DFT results

r2SCAN+rVV10 gives rhombohedral TaCsF$_6$ (R$\bar{3}$) a density of 5.18 g/cc, a ΔE vs. competing phases of -62 meV/atom and a cohesive energy (E$_{coh}$) of 5.37 eV atom⁻¹. r2SCAN meta-GGA predicts that Ca2NiSi2 (C2/m) has a density of 3.22 g/cc, a ΔE vs. competing phases of 62 meV/atom, a cohesive energy (E$_{coh}$) of 4.18 eV atom⁻¹ and a DOS at the Fermi level of 0.52 per eV per atom. r2SCAN meta-GGA predicts that monoclinic NaH$_2$BS$_3$O$_{12}$ (C2) has a r2SCAN electronic dielectric constant of 2.00. DFT (PBE) predicts that HfIrB (P213) (no spin) has a mean atomic volume of 15 Å³ per atom. HSE06 hybrid DFT gives Na3ZnO(PO4) (Pna21) a mean atomic volume of 13 Å³ per atom. r2SCAN meta-GGA predicts that tetragonal Cu$_3$O$_4$ (I4$_1$/amd) has a ΔH$_f$ of -0.6 eV atom⁻¹. DD-r2SCANH with spin-orbit coupling predicts that RhNbO4 (P21) has an offset of the lowest direct gap above the band gap computed with DD-r²SCANH of 0.19 eV. DFT (PBE) predicts that Y2Ta3Si2B2 (P21/c) has a net magnetization of 0.0 μ_B/atom.